With r2SCAN, we obtain for La4Ni3Au (space group Pmm2) a calculated E_gap of 0.00 eV.